Within optB86b-vdW on r2SCAN geometries, dissolved Ru in MoP [P-6m2] (rich limits set by the pure elements or spontaneous vacancies, ignoring other compounds) (remark: the same calculation in r2SCAN missed its lab check; this route is in doubt) is found to have a Q (V_Mo mechanism, equilibrium, Mo-rich, from the most stable site) of 5.97 eV, an activation energy for P-vacancy-mediated diffusion at equilibrium under Mo-rich conditions, referenced to the most stable site of 5.03 eV, an activation energy for Mo-vacancy-mediated diffusion at equilibrium under P-rich conditions, referenced to the most stable site of 4.60 eV and a Q (V_P mechanism, equilibrium, P-rich, from the most stable site) of 9.14 eV.